According to PET-OMat-S (machine-learned potential), GaInHgSe₄ [Aem2] has a shear modulus (Hill average) of 14.57 GPa and a Young's modulus (Hill average) of 37.05 GPa.